DFT results

PET-MAD-S 1.6 (machine-learned potential) gives KGaS2 (space group C2) a mean atomic volume of 31 A^3/atom.